We ran r2SCAN+rVV10 on the P21/c monoclinic phase of ZrO<sub>2</sub> with Sr dopants on 6.25% of cation sites and Mo co-dopants on 6.25% (σ = 0, single SQS configuration, Zr<sub>28</sub>Sr<sub>2</sub>Mo<sub>2</sub>O<sub>64</sub>) and found that its average clamped static dielectric constant is 22.4, its smallest eigenvalue of the static ε<sub>r</sub> tensor at zero strain change is 17.9, its intermediate principal low-frequency dielectric constant at constant strain, ionic plus electronic is 24.1 and its highest principal static relative permittivity at constant strain is 25.1.